Compound & Space group & Case & Theory & Remark & Result \\
\hline
B3 zinc oxide & - & H$_\text{i}$, under the most favorable growth conditions for the defect & r2SCAN with HSE06 band edges & - & formation energy in the +1 charge state with the Fermi level at the valence band maximum -0.73 eV \\
Mg$_5$AuIn$_2$ & #55 & - & r2SCAN meta-GGA & - & principal EFG component V$_{zz}$ at the Au site 8.28 ×10²¹ V/m²; asymmetry parameter of the electric field gradient at Au 0.56; modulus of the gold nuclear quadrupole coupling e²Qq/h 109 MHz; highest-frequency Au NQR line 57.5 MHz \\
Ca$_2$MgBi$_2$ & #36 & valence-band holes & r2SCAN + SOC & The undoped crystal's own electrons and holes change the coefficient by 10 μV/K or more up to 10¹⁸ per cm³ at 300 K, up to 10¹⁹ at 600 K and up to 10¹⁹ at 900 K, and the second set's often at heavier doping and lower temperature too. Those values, of which some even have their sign reversed, hang on the gap, and on giving electrons and holes the same relaxation time. r2SCAN usually makes a gap too narrow. HSE06 gives these bands a gap of 0.20 eV & thermopower S with 1e+18 carriers/cm³ at 900 K -8 uV/K \\
SrBiCuS$_3$ & #11 & - & r2SCAN meta-GGA & - & polaron mass for electrons 0.86 m0 \\